Calculated properties

When Ga substituting for Ge in GeSi4C4Sn (Cm) (1 in 5) is calculated with r2SCAN, the substitutional energy is -0.26 eV.
We ran HISS on a Mo atom occupying a W lattice site (Mo_{W}) in cubic V6WGe (Pm-3) (substitution level 1/4) and found that its mean density of states in a window of roughly ±0.4 eV centred on EF is 0.529 states/eV per atom.
When a (001) slab of Pb2O3 (with a thickness of about 9 Å) is calculated with HSE06, the calculated lowest direct band-gap energy E_dir is 1.603 eV.
We ran PBEsol on monoclinic MnFeCo3Ni3 (C2/m) and found that its E_form is -0.01 eV/atom.
When a neutral O vacancy defect (Vac_{O}) (next to 3 Co and 1 Ti) in inverse spinel Co2TiO4 (Imma) (simulation box of 28 atoms) is calculated with r2SCAN+rVV10 (remark: not the ground state), the calculated largest energy gap near the Fermi level is 0.360 eV and the calculated ε(lowest unoccupied) − ε(highest occupied) is 0.360 eV.
When a (100) slab of tetragonal BaMn2Ge2 (I4/mmm) (6.0 Å slab) is calculated with SOGGA, the work function is 3.33 eV.
We ran PBEsol on trigonal Ni2AgAl3 (P3m1) and found that its lowest optical-branch frequency at the BZ center (negative for an imaginary mode) is 57.22 1/cm.
When a neutral Ni-on-Si antisite (Ni_{Si}) (site 2 of 2) in orthorhombic Zr2NiSi3 (Fmmm) (24-site supercell, all Δμ = 0 relative to the elemental phases) is calculated with r2SCAN, the energy of formation is 0.30 eV.
When the (111) surface of Cu3Si (Pm-3m) (10.4 Å film) is calculated with BEEF-vdW (remark: doubtful: it includes the strain energy of another functional's geometry), the surface energy σ is 1.03 J/m^2.
We ran r2SCAN+rVV10 on a Ti atom occupying a Ga lattice site (Ti_{Ga}) in orthorhombic ZnGaNO (Pca2_1) (substitution level 1/8) and found that its calculated largest energy gap near the Fermi level is 1.986 eV and its calculated ε(lowest unoccupied) − ε(highest occupied) is 0.000 eV.
We ran vdW-DF-cx on a (001) slab of orthorhombic ScAgSe2 (P2_12_12_1) (13.1 Å slab) (remark: doubtful: it includes the strain energy of another functional's geometry) and found that its surface energy σ is 0.66 J/m^2.
When the (11-20) surface of Nb2WCN2 (P-6m2) (4.4 Å film) is calculated with r2SCAN, the average distance from each atom to its closest neighbor is 2.081 Å, the film thickness measured between the outermost atomic centers is 2.850 Å and the shortest interatomic distance is 1.992 Å.
When Li substituting for Hg in HgZn2SSe2 (P3m1) (1 in 4) is calculated with PBEsol, the substitutional energy is -1.45 eV.
When Hf2Nb2CN2 (Imm2) is calculated with BEEF-vdW, the mean density of states in a window of roughly ±0.4 eV centred on EF is 0.427 states/eV per atom.
When a (10-10) slab of hexagonal LaPdSn (P-62m) (6.6 Å slab) is calculated with r2SCAN, the surface energy σ is 1.13 J/m^2.
We ran SevenNet-0 (machine-learned potential) on a neutral O interstitial (O_{i}) in hexagonal Ti4GaAlN2 (P-6m2) (32-site supercell, all Δμ = 0 relative to the elemental phases) and found that its energy of formation is -3.04 eV.
When Ir8Pt (I4/mmm) is calculated with PBEsol (remark: without LO-TO splitting), the ω_max(Γ) is 198 1/cm.
We ran LDA on cubic Ba2P (Fd-3m) (remark: doubtful: it includes the strain energy of another functional's geometry) and found that its E_form is -0.79 eV/atom.
We ran PBEsol on tetragonal Mg2NdSi2 (P4/mmm) and found that its net spin moment is 0.68 μ_B/atom.
We ran SevenNet-0 (machine-learned potential) on an In atom occupying a Zn lattice site (In_{Zn}) (site 1 of 2) in tetragonal CrZn6 (I4/mmm) (substitution level 1/24) and found that its substitutional energy is 0.27 eV.
When a (100) slab of tetragonal NaAgIn2Te4 (I-42m) (16.0 Å slab) is calculated with HSE06, the surface energy σ is 0.50 J/m^2.
We ran MACE-MPA-0 (machine-learned potential) on the (11-20) surface of RuRhCoAl3 (P3m1) (8.3 Å film) and found that its surface energy σ is 2.12 J/m^2.
When a (100) slab of tetragonal Mg5Se4Te (I-4m2) (4.3 Å slab) is calculated with WC (remark: doubtful: it includes the strain energy of another functional's geometry), the surface energy σ is 0.46 J/m^2.
We ran LDA on the (010) surface of Ta2Co3Cu3 (Cm) (3.6 Å film) and found that its net spin moment is 0.18 μ_B/atom.